Simulation summary

PET-OMat-S (machine-learned potential) gives Sn3PbS4 (space group Cmmm, #65) a formation energy from the elements of -0.45 eV atom⁻¹. DFT (LDA) gives ScSrBa2 (space group Pmmm, #47) a formation energy from the elements of 0.28 eV atom⁻¹. revTPSS gives Ni2La2GeSi (space group P-6m2, #187) (remark: doubtful: it includes the strain energy of another functional's geometry) a formation energy from the elements of -0.70 eV atom⁻¹. SG4 predicts that GaAu2CaGe (space group I4mm, #107) has a formation energy from the elements of -0.51 eV atom⁻¹.